Calculated properties

formula & method & remark & valence band offset ΔE$_{v}$ (positive if lower in the substrate) [eV] & conduction band offset ΔE$_{c}$ (positive if lower in the substrate) [eV] & experiment \\
\hline
Fm-3m BaF2(110) on Cmce LaOS(201) & r²SCAN+rVV10 with HSE06 band edges & - & -5.04 & 1.28 & - \\
cubic LiBr (110)/monoclinic Cu$_{2}$GeSe$_{3}$ (010) & r²SCAN+rVV10 with HSE06 band edges & - & -2.55 & 3.10 & - \\
tetragonal SnO$_{2}$ (100)/orthorhombic AlGaN$_{2}$ (010) [wurtzite (10-10)], lattice match 2 & r²SCAN+rVV10 with HSE06 band edges & - & -1.42 & -2.96 & - \\
hexagonal MoSe$_{2}$ (0001)/monoclinic PbTi$_{3}$O$_{7}$ (001) & r²SCAN+rVV10 with HSE06 band edges & - & 1.71 & -0.178 & - \\
orthorhombic LaYO$_{3}$ (100)/tetragonal AgAlS$_{2}$ (101) & r²SCAN+rVV10 with HSE06 band edges & - & -1.54 & 1.63 & - \\
tetragonal Ba$_{4}$Sb$_{2}$O (001)/orthorhombic GeSe (001) & r²SCAN+rVV10 with HSE06 band edges & - & 0.506 & 0.130 & - \\
zircon-type ZrSiO$_{4}$ (100)/cubic Si (111) & r²SCAN+rVV10 with HSE06 band edges & - & -4.85 & 0.529 & - \\
Fm-3m SrO(100) on Pm-3m CsPbF3(100) & r²SCAN+rVV10 with HSE06 band edges & - & 0.0977 & 2.11 & - \\
hexagonal MoS$_{2}$ (0001)/high-temperature BaGeO$_{3}$ (001) & r²SCAN+rVV10 with HSE06 band edges & - & 1.36 & -2.70 & - \\
I41/a CaZnF4(001) on I41/a SrZnF4(001) & r²SCAN+rVV10 with HSE06 band edges & - & 0.0302 & 0.197 & - \\
Fd-3m MgAl2O4(110) on Cmc21 BaMgF4(010) & r²SCAN+rVV10 with HSE06 band edges & - & 2.94 & 0.746 & - \\
cubic ZnSe (110)/tetragonal CuGaSe$_{2}$ (101), lattice match 2 & r²SCAN+rVV10 with HSE06 band edges & - & -0.574 & 0.404 & the interface of ZnSe with CuGaSe2: valence band offset = 0.6 eV (in size, core-level XPS) \\
TiO$_{2}$ (100) (P4$_{2}$/mnm)/rhombohedral Ba$_{3}$W$_{2}$O$_{9}$ (11-20) & r²SCAN+rVV10 with HSE06 band edges & - & -0.679 & -2.23 & - \\
cubic NaBr (100)/tetragonal CdSnAs$_{2}$ (100) & r²SCAN+rVV10 with HSE06 band edges & - & -2.00 & 3.15 & - \\
tetragonal MgF$_{2}$ (110)/cubic perovskite RbCaF$_{3}$ (100) & r²SCAN+rVV10 with HSE06 band edges & - & -0.622 & 0.292 & - \\
trigonal La$_{2}$O$_{2}$S (01-11)/trigonal Sm$_{2}$O$_{2}$S (01-11) & r²SCAN+rVV10 with HSE06 band edges & 4f levels left out & -0.308 & -0.158 & - \\